DFT results

an O vacancy in amorphous InGaZnO4 (cooled at 3 K/ps), Fermi level at the conduction band minimum, against ½O2 | DFT-HSE06 (remark: a learned potential made the glass; not checked against measurements) | σ(E_f) over sites, q = +2: 0.80 eV
H-occupied O vacancy in amorphous In-Ga oxide with In:Ga = 3:1, E_F = E_C, with ½O2 and ½H2 as reference states | DD-PBE0 (remark: a learned potential made the glass; not checked against measurements) | σ(E_f) over sites, q = +1: 0.38 eV
oxygen vacancy (V_O) in amorphous indium gallium zinc oxide with In:Ga:Zn = 4:1:1, Fermi level at the conduction band edge, relative to ½O2 | DFT-r2SCAN (remark: a learned potential made the glass; not checked against measurements; some of its traps are shallow in r2SCAN, and may ionise in a larger cell) | σ(E_f) over sites, q = 0: 0.27 eV
H interstitial in 5:1:6 (In:Ga:Zn) amorphous In-Ga-Zn oxide, Fermi level at the conduction band edge, relative to ½H2 | DFT-HSE06 (remark: a learned potential made the glass; not checked against measurements; some of its traps are shallow in r2SCAN, and may ionise in a larger cell) | σ(E_f) over sites, q = -1: 0.43 eV
Cl on O's site in amorphous In-Ga oxide (In:Ga = 1:2), Fermi level at the conduction band minimum, against ½Cl2 and ½O2 | DFT-r2SCAN (remark: a learned potential made the glass; not checked against measurements) | σ(E_f) over sites, q = +1: 0.68 eV
O-site F dopant in amorphous InGaZnO (In/Ga/Zn = 1/1/4), E_F = E_C, with ½F2 and ½O2 as reference states | HISS (remark: a learned potential made the glass; not checked against measurements; some of its traps are shallow in r2SCAN, and may ionise in a larger cell) | σ(E_f) over sites, q = -1: 0.46 eV
substitutional N on the O site in amorphous In-Zn-O (In:Zn = 1:1), E_F = E_C, with ½N2 and ½O2 as reference states | DFT-HSE06 (remark: a learned potential made the glass; not checked against measurements, and a related check on crystals missed; a single hole may be bound too weakly) | σ(E_f) over sites, q = 0: 0.26 eV
F on O's site in amorphous In-Zn oxide (In:Zn = 1:2), Fermi level at the conduction band minimum, against ½F2 and ½O2 | HSE06 (relaxed in HSE06) (remark: a learned potential made the glass; not checked against measurements; some sites trap no further electrons) | σ(E_f) over sites, q = +1: 0.29 eV
H_i defect in amorphous Ga-Zn oxide, cation ratio Ga:Zn = 1:2, Fermi level at the conduction band edge, relative to ½H2 | HISS (remark: a learned potential made the glass; not checked against measurements) | σ(E_f) over sites, q = +1: 0.27 eV | formation energy standard deviation across sites (charge -1, -1 state restricted to the hydride): 0.31 eV
O-site F dopant in amorphous InGaZnO (In/Ga/Zn = 1/3/2), E_F = E_C, with ½F2 and ½O2 as reference states | HSE06 (relaxed in HSE06) (remark: a learned potential made the glass; not checked against measurements; some of its traps are shallow in r2SCAN, and may ionise in a larger cell) | σ(E_f) over sites, q = -1: 0.47 eV
substitutional F on the O site in amorphous In-Ga-O (In:Ga = 1:1), E_F = E_C, with ½F2 and ½O2 as reference states | HSE06 (relaxed in HSE06) (remark: a learned potential made the glass; not checked against measurements; some sites trap no further electrons) | σ(E_f) over sites, q = +1: 0.26 eV
Cl on O's site in amorphous In-Ga oxide (In:Ga = 2:1), Fermi level at the conduction band minimum, against ½Cl2 and ½O2 | HSE06 (relaxed in HSE06) (remark: a learned potential made the glass; not checked against measurements; some sites trap no further electrons; some of its traps are shallow in r2SCAN, and may ionise in a larger cell) | σ(E_f) over sites, q = -1: 0.57 eV